Formula & Space group & Functional & Formation energy [eV/atom] \\
\hline
GeBi₂Se₂Te₂ & I4̄m2 & GGA-PBE & -0.1 \\
BaNi₂GeSn & I4mm & PET-OMat-S (machine-learned potential) & -0.4 \\